{"compound": "gaseous SnS⁺", "system": "doublet, cation of: tin monosulfide", "method": "ωB97X-D3(BJ)", "distance between the tin and sulfur atoms [Å]": 2.340}
{"compound": "gas-phase ion-pair formation e⁻ + pyridazine → C4H3N2⁺ (SMILES [c]1ccnnc1) + H⁻ + e⁻", "method": "r²SCAN-D4//ωB97X-D3(BJ)", "remark": "not checked against measurements", "thermochemical threshold E_th(0 K) [eV]": 11.95}
{"compound": "Al3Sc", "space_group": "Pm-3m", "system": "free-standing 0.46 nm diameter [111] nanowire, 7 atoms per repeat, as Al5Sc2, 300 K, current along the wire", "method": "DFT (r2SCAN)", "remark": "not checked against measurements; partly reconstructed from the ideal cut; magnetic here, unlike the bulk, perhaps spuriously; its moments gain little, and may vanish with more k-points; a lower magnetic state may have been missed", "ballistic quantum conductance at ΔE_F = -0.2 eV [G₀]": 1.00, "ballistic quantum conductance at ΔE_F = -0.1 eV [G₀]": 1.04, "ballistic quantum conductance at ΔE_F = +0.1 eV [G₀]": 1.59, "ballistic quantum conductance at ΔE_F = +0.2 eV [G₀]": 1.86}
{"compound": "isolated neutral Zn–Sr atom pair", "system": "lowest electronic state found, relative to the separate atoms", "method": "scalar-relativistic CCSD(T)", "remark": "not checked against measurements", "interaction energy at a separation of 0.9 Å [eV]": 200.2, "interaction energy at a separation of 1 Å [eV]": 128.1, "interaction energy at a separation of 1.1 Å [eV]": 84.51, "interaction energy at a separation of 1.2 Å [eV]": 56.91, "interaction energy at a separation of 1.8 Å [eV]": 8.580, "interaction energy at a separation of 2 Å [eV]": 5.247}
{"compound": "Al2 Ba3 Ge2", "space_group": "Immm", "system": "r2SCAN structure, axes a < b < c", "method": "DFT-PBEsol", "average Fermi velocity [×10⁵ m/s]": 3.64}
{"compound": "ScF3(100) surface at its five-coordinated site", "system": "ligand transfer F* + AlCl(CH3)2 → CH3* + AlFCl(CH3), which hands CH3 to a top Sc atom (originally bonded to 5 F), 1.62 nm² cell", "method": "r²SCAN+rVV10", "remark": "the product has a lower form", "change in zero-point energy from the separated reactants to the separated products [eV]": -0.03}
{"compound": "Si2H6* → 2 SiH3* on Si-terminated NbSi2(10-12)", "method": "harmonic transition-state theory on r²SCAN+rVV10//rev-vdW-DF2", "remark": "the same calculation in rev-vdW-DF2 missed its lab check on barriers; it probably has a faster way to split; the saddle is mainly another motion than the bond's breaking", "log10 of the forward rate constant in s⁻¹ at 200 °C": 10.1, "log10 of the forward rate constant in s⁻¹ at 300 °C": 10.5, "log10 of the forward rate constant in s⁻¹ at 400 °C": 10.8, "300 °C reverse rate constant per site at unit coverages, log10(k/s⁻¹)": 2.2, "log10 of the reactive sticking probability at 300 °C": 0.0}
{"compound": "C2H4 adsorbed on Ru(0001)", "method": "RPBE//rev-vdW-DF2", "remark": "the same calculation in rev-vdW-DF2 missed its lab check", "adsorption energy, with more negative values meaning stronger binding [eV]": -0.53, "formation energy relative to CH4(g) and H2(g) [eV]": 1.89}